Calculated properties

According to HSE06, Ag at the Ga position (Ag(Ga)) in CuAu-I ordered InGaAs2 (atomically ordered alloy, global-minimum geometry for each charge state q) (remark: the spin is unsure; not checked against measurements) has an algebraically smallest eigenvalue of P_ij, the elastic dipole tensor, in the 0 charge state (positive if the crystal expands) of -3.9 eV, an intermediate principal elastic dipole component, charge 0 (sign convention: positive = expansive) of 4.6 eV and a highest principal component of the elastic dipole tensor, P_max (charge state 0, positive for expansion of the host) of 4.6 eV.

According to HSE06, N at the O position adjacent to N at the O position (N(O)–N(O)) in orthorhombic HfO2 (Pca21) (most stable geometry for each charge state) (remark: the spin is unsure; its two charges lie on unlike sites or axes; not checked against measurements) has an E(3+/2+) - E_VBM of 1.95 eV, a dε(+3/+2)/dP, referenced to the VBM of -27 meV/GPa and a pressure coefficient of the energy separation from the (+3/+2) level up to the CBM of 36 meV/GPa.

At the PBEsol on r2SCAN geometries level, an excess Mo atom in non-crystalline Ge2As3Se5 (averaged over the lowest-energy site in each cell) (remark: not checked against measurements; a learned potential made the glass; the guest binds to a flaw of the glass in some cells; this method may prefer other sites; charge or spin leaves the guest in some cells; inside a band) shows an E(4+/3+) - E_VBM of -0.78 eV.

At the r2SCAN level, F on O's site next to a vacancy of O in alpha-quartz SiO2 (P3221) (net spin 1 μB at charge +2 and 0 μB at charge +1, in a metastable form at charge +2) (remark: one charge is never the lowest (negative U); the pair isn't bound at some charges; one charge would lose its carrier to a band; such barriers missed their lab check, and real ones can be far lower) shows a ΔE_b for hole capture, q = +1 (classical, from potential energy curves along the configuration coordinate) of 0.98 eV.

According to r2SCAN, TiSi2 (Cmcm) (C49 structure, axes a < c < b, in tension along [010], other stresses relaxed) has a volume change at 15% tensile strain of 10.4 %, a volume change at 17.5% tensile strain of 12.1 %, a volume change at 20% tensile strain of 13.7 %, a volume change at 22.5% tensile strain of 15.3 %, a volume change at 23.8% tensile strain of 16.0 % and a volume change at 25% tensile strain of 16.7 %.

At the RPBE on r2SCAN geometries level, Pt diffusing by the vacancy mechanism in trigonal V2N (P-31m) (substituting for V, as a complex with a vacant V site) (remark: the same calculation in r2SCAN missed its lab check) shows an activation energy for diffusion with a frozen-in vacancy concentration of 2.04 eV.

At the PBEsol ΔSCF on r2SCAN geometries level, N at the Se position adjacent to Ta at the W position (N(Se)–Ta(W)) in 2H-WSe2 (P63/mmc) (2H polytype, at the measured lattice, charge 0, atom: W with 1 N at 2.00 Å and 5 Se at 2.53 to 2.56 Å, 2.0 Å from the defect) (remark: such values missed their lab check, which had only other elements) shows a ΔE_B(W 4f) relative to the perfect crystal of 0.00 eV.

According to r2SCAN, an O atom (bonded to 1 In, 1 Ga and 1 Zn; 2.08 Å from the defect) at interstitial H (charge -1; as a hydroxyl; nearest metals In at 2.7 Å, Zn at 2.7 Å, Ga at 2.8 Å, Zn at 2.8 Å and Zn at 3.3 Å) in amorphous In-Ga-Zn oxide (In:Ga:Zn = 5:1:6) (remark: such values missed their lab check; a learned potential made the glass; it may ionize in a larger cell; metals trap two of the electrons, and in HSE06 such forms are almost never as stable as charge +1) has a ¹⁷O quadrupole coupling constant (C_Q) of 4.30 MHz and an EFG asymmetry parameter η of 0.52.

At the PW6B95-D3(BJ)//ωB97X-D3(BJ) level, the gas-phase conversion of SiI2(CH3)2 to SiI3CH3 via protonolysis by HI with release of CH4 (remark: the same calculation in ωB97M-V missed its lab check on activation energies) shows a 298 K activation enthalpy for the singlet channel measured from the separated-reactant asymptote of 174.9 kJ mol⁻¹.

According to HSE06-D3(BJ)//r2SCAN+rVV10, the reaction In* + 3 F* + 2 THF(g) → In vacancy + InF3(THF)2(g) at a top In atom (originally bonded to 6 F) on (01-12) surface of InF3 (surface unit cell of 1.17 nm²) (remark: not checked against measurements) has a net reaction energy per atom removed of 2.71 eV.

At the r2SCAN on HSE06 geometries level, La at the Al position adjacent to an O vacancy defect (La(Al)–Vac(O)) in alpha-Al2O3 (R-3c) (charge +1, spin 1/2, about C1 symmetry, nucleus: Al with 5 O at 1.81 to 1.96 Å, with the most spin) shows a ²⁷Al quadrupolar coupling constant of 2.64 MHz and a spin density integrated over the atom's Voronoi cell of 0.257 electrons.

At the r2SCAN with HSE06 band edges level, a B interstitial defect (B(i)) in ordered inverse spinel Zn2SnO4 (P4122) (remark: a lower state may be missing; a further charge may be stable) shows a highest stable charge state of 3 e and a lower limit of the stable charge states of 2 e.

At the r2SCAN level, GaAlAs2 (P-4m2) with Mg on 6.25% of the Al sites (6.8×10²⁰ cm⁻³) (ordered alloy, periodic array of neutral dopants, at the undoped r2SCAN lattice, no spin-orbit coupling) (remark: not checked against measurements) shows a folding-corrected band slope dE/dk at the Fermi surface relative to the undoped band's of 0.96, a retained spectral weight (unfolded band, Fermi surface) of 93 %, a contribution of magnesium orbitals to the band on the Fermi surface (FS) of 0.7 % and a wavefunction weight of the undoped band on the replaced atom at k_F of 0.5 %.

At the RPBE level, hexagonal Ge3N4 (P63/m) (isostructural with β-Si3N4, shear plane (0001), shear direction [-12-10], remaining stresses relaxed) shows a true shear stress at a shear strain of 1.4% of 0.94 GPa, a true shear stress at a shear strain of 3.5% of 2.31 GPa, a true shear stress at a shear strain of 7% of 4.57 GPa, a true shear stress at a shear strain of 10.5% of 6.73 GPa, a true shear stress at a shear strain of 14% of 8.79 GPa and a true shear stress at a shear strain of 17.5% of 10.8 GPa.

According to PBEsol on HSE06 geometries, Ir at the Ga position (Ir(Ga)) in zincblende GaAs (charge +1, spin 1/2, about C3v symmetry, nucleus: Ir with 4 As at 2.38 to 2.40 Å, part of the defect and with the most spin) (remark: sensitive to the k-mesh) has a spin density integrated over the atom's Voronoi cell of 0.347 electrons.

At the DD-PBE0 on HSE06 geometries level, S on Si's site next to Se on Si's site in diamond cubic Si (Fd-3m) (charge +1, spin 1/2, about C3v symmetry, nucleus: Se with 3 Si at 2.41 Å, part of the defect, 4.19 Å from the atom with the most spin) (remark: probably depends on the cell's size; sensitive to the k-mesh) shows a spin density integrated over the atom's Voronoi cell of 0.020 electrons.

According to HSE06 on r2SCAN geometries, an H atom (neighbours In at 1.86 Å (which has 5 O), In at 1.93 Å (5 O); nearest O at 2.51 and 2.52 Å) at interstitial H (charge -1; as H on metal; nearest metals In at 1.9 Å, In at 1.9 Å, Ga at 3.2 Å, Ga at 3.3 Å and Ga at 3.3 Å) in amorphous oxide with a metal composition of In:Ga:Zn = 3:1:1 (remark: such values missed their lab check, which had only other elements; a learned potential made the glass; usually not the lowest form at this charge) has a C_Q (e²qQ/h) of ²H of 0.047 MHz and an EFG asymmetry parameter η of 0.57.

At the ωB97M-V without VV10//ωB97X-D3(BJ) level, gaseous TeH(NHtBu) (name: (tert-butylamido)hydridotellurium) shows a dipole moment μ of 1.25 D.

According to PBEsol, the band of the umbrella of CH3 bonded to Si (one mode per cell) at the reacting site before the step Cl* + SiMe3* → SiMe3Cl (earlier: SiMe3Cl dissociates at its bond to Cl) on bare Ru(0001) (1.0 nm² cell) (remark: not checked against measurements) has an IR intensity per cell with the field normal to the surface of 1.9 km/mol.

At the RPBE level, an O adatom on Ir(100) (remark: not checked against measurements) shows an energy of adsorption from the free atom (negative for stable adsorption) of -4.607 eV.

According to r2SCAN+rVV10, the reaction N(g) → N(surface) on N-covered Nb(110) at a coverage of 1.1 N atoms/nm², starting from the clean surface (surface unit cell of 0.92 nm²) (remark: this method missed its lab check) has a mean energy of reaction for building up this coverage from zero of -7.99 eV.

According to transition-state theory on r2SCAN+rVV10, the reaction La-O + H2 → La-H + H-O of one molecule with one La-O bond in amorphous phase of LaAlO3 (one La–O bond (2.79 Å, chosen for a low saddle-point energy), La under attack 6-fold coordinated by O, leaving O 4-fold by La at 87°, 127° and 130° to the bond) (remark: not checked against measurements; a learned potential made the glass; the search is unsure in glasses with a metal; the attacked bond doesn't fully break; no tunnelling or back reaction) has a log10 rate coefficient (s⁻¹, molecule already at the bond, 400 °C) of 9.4, a decadic logarithm of the rate in s⁻¹, normalised per bond, with the dissolved molecules in equilibrium with 1 bar of gas at 400 °C of 3.7, a log10 rate coefficient (s⁻¹, molecule already at the bond, 900 °C) of 10.3 and a decadic logarithm of the rate in s⁻¹, normalised per bond, with the dissolved molecules in equilibrium with 1 bar of gas at 900 °C of 4.9.

At the one-shot HSE06 on r2SCAN+rVV10 orbitals and geometries level, a freestanding GaN thin film with (0001) orientation and 7 cation layers derived from the wurtzite structure (P63mc) (2×2 lateral cell, 3 adsorbed OH⁻ on the positive polar face and 3 H⁺ on the negative one, 1 Y on Ga sites per 35 Å² in the first cation layer of the negative face) (remark: the same calculation in r2SCAN+rVV10 missed its lab check) shows an yttrium segregation energy with respect to the slab center (negative values favor segregation) of -0.032 eV per Y.

According to ωB97M-V/SMD//B3LYP-D4, the first transition state in the aqueous cleavage of the Sc-N bond of Sc(OH)F(H2O)-NHSc(OH)2(H2O) (a cluster model of ScN) by HCl (3 further explicit waters, etchant at 1 mol/L, its parts already together, a path on which the metal first binds the new group; at this point: Sc-Cl forms) has a Sc-N Wiberg bond order (bond to the leaving group) of 0.52, a q_IAO(central Sc) of 1.43 e, a charge of the departing N atom in the intrinsic atomic orbital basis of -1.01 e and a bond order (Wiberg) of the nascent Sc–Cl bond of 0.21.